GGA-PBEsol predicts that cubic IrMnHf2 in Fm-3m has a heat of formation of -0.6 eV atom⁻¹.
r²SCAN gives HfRh2Au in Fm-3m a heat of formation of -0.6 eV atom⁻¹.
HSEsol gives monoclinic In8Ag8Te7Se8I in C2 a heat of formation of -0.4 eV atom⁻¹.
HSEsol gives tetragonal Pd4KCs7I24 in I-42m a heat of formation of -0.9 eV atom⁻¹.
r²SCAN predicts that AgBi3Ta12O36 in P1 has a heat of formation of -2.7 eV atom⁻¹.
r²SCAN gives triclinic Hf15CaO31 in P1 a heat of formation of -3.7 eV atom⁻¹.
r2SCAN+rVV10 gives Bi2TeS5 in Cmcm a heat of formation of -0.2 eV atom⁻¹.
r²SCAN gives SmNiIr in Imma a heat of formation of -0.6 eV atom⁻¹.